formula, system, method, remark, result
bare α-Al2O3(0001), "C atom (in C5H5; bonded to H and 2 C, and to Al of the surface) of reacted ZrCp(NMe2)3 (split into C6H18N3Zr (on Al and O) and C5H5 (on Al)), coverage 0.73 per nm²", r²SCAN ΔSCF on r²SCAN+rVV10 geometries, not checked against measurements; other products may be lower, "core-level C 1s binding-energy shift (relative to C bonded to H, 2 C and Zr in gaseous ZrCp(NMe2)3) -1.61 eV; initial-state part of the C 1s shift (relative to C bonded to H, 2 C and Zr in gaseous ZrCp(NMe2)3) -1.06 eV; final-state (screening) part of the C 1s shift (relative to C bonded to H, 2 C and Zr in gaseous ZrCp(NMe2)3) -0.55 eV"
amorphous SiO2 with 4.1 Si-CH3 per nm², "C atom (in C11H20O2; bonded to 4 C; one of 2 alike) of reacted 2,2,6,6-tetramethyl-3,5-heptanedione (enol) (turned into C12H23O2 (with CH3 from the slab, on Si)), coverage 0.34 per nm²", HSE06 ΔSCF on r²SCAN+rVV10 geometries, "not checked against measurements; one small patch, and a learned potential made the glass; other products may be lower", "core-level C 1s binding-energy shift (relative to C bonded to 4 C in gaseous Hthd, 1.51, 1.53, 1.54 and 1.54 Å from its heavy neighbours) -1.27 eV"
Ru(0001) with a quarter monolayer of atomic oxygen adsorbed at hcp hollows in a (2×2) arrangement, "C atom (in C7H5O2Ru; bonded to H, 2 C and Ru; one of 5 alike) of reacted RuCpEt(CO)2 (split into C7H5O2Ru (on Ru) and C2H5 (on Ru)), coverage 0.99 × 10¹⁴ cm⁻²", RPBE ΔSCF on r²SCAN+rVV10 geometries, not checked against measurements; other products may be lower, "core-level C 1s binding-energy shift (relative to C bonded to H, 2 C and Ru in gaseous RuCpEt(CO)2, after adding the adsorbate-free surface's work function) -0.99 eV"
"Si(100)-(2×1), with one H on each dimer atom", "C atom (in C8H11O2Si; bonded to H and 2 C; one of 5 alike) of the adsorbed product of the step Si-H* + SiPh(OMe)3 → Si-SiPh(OMe)2* + MeOH, coverage 0.85 per nm²", PBEsol ΔSCF on r²SCAN+rVV10 geometries, "not checked against measurements; the product may have lower forms; less sure, as electrons probably drifted into a level that the hole pulls down", "core-level C 1s binding-energy shift (relative to C bonded to H and 2 C in gaseous SiPh(OMe)3, 1.39 and 1.40 Å from its heavy neighbours) -0.83 eV"